Computed values

We ran r2SCAN+rVV10 on TlCe$_2$O$_2$ (I4/mmm, #139) and found that its net magnetic moment μ is 0.00 μB per atom.